Computed values

Crystal	Case	Functional	Remark	Result
three-reactant thermal ALD of molybdenum on the Mo(110) facet, with a Mo(PF3)6 dose, then an O2 dose, then a H2 dose	doses: 10 Pa for 2 s then 100 Pa for 10 s then 100 Pa for 10 s, with 5 s purges	a mean-field microkinetic model on RPBE//rev-vdW-DF2 (worse than guessing on published processes)	this model missed its lab check; saturation is unsure, as dense layers rebuild the surface; no growth of Mo, with solid Mo4O11 favoured; that may be false, as this functional puts deposition too far uphill	net growth per cycle of molybdenum at a deposition temperature of 100 °C 0.00 atoms/nm²; net growth per cycle of molybdenum at a deposition temperature of 200 °C 0.00 atoms/nm²; net growth per cycle of molybdenum at a deposition temperature of 300 °C 0.00 atoms/nm²
thermal ALD of MoSi2 on Si-terminated tetragonal MoSi2(112) from MoOCl4, then Si2Cl6, then H2	doses: 10 Pa for 2 s then 100 Pa for 10 s then 100 Pa for 10 s, with 5 s purges	a mean-field microkinetic model on rev-vdW-DF2 (worse than guessing on published processes)	this model missed its lab check; some by-products' volatility is assumed; saturation is unsure, as dense layers rebuild the surface; no growth of MoSi2, with solid SiO2 favoured; that may be false, as this functional puts deposition too far uphill; not yet steady	net growth per cycle of molybdenum at a deposition temperature of 100 °C 0.00 atoms/nm²; net growth per cycle of silicon at a deposition temperature of 100 °C -0.014 atoms/nm²; net growth per cycle of molybdenum at a deposition temperature of 300 °C 0.00 atoms/nm²; net growth per cycle of silicon at a deposition temperature of 300 °C 0.00 atoms/nm²
thermal ALD of Mo3Si on Si-terminated Mo3Si(110) using MoO2Br2, Si2Cl6 and H2 in sequence	doses: 10 Pa for 2 s then 100 Pa for 10 s then 100 Pa for 10 s, with 5 s purges	a mean-field microkinetic model on rev-vdW-DF2 (worse than guessing on published processes)	this model missed its lab check; saturation is unsure, as dense layers rebuild the surface; self-limited growth, off the film's composition, with solid SiO2 favoured; the amount may depend on the film's assumed reach	net growth per cycle of molybdenum at a deposition temperature of 300 °C 1.1 atoms/nm²; net growth per cycle of silicon at a deposition temperature of 300 °C 0.58 atoms/nm²; net growth per cycle of molybdenum at a deposition temperature of 400 °C 2.5 atoms/nm²; net growth per cycle of silicon at a deposition temperature of 400 °C 1.6 atoms/nm²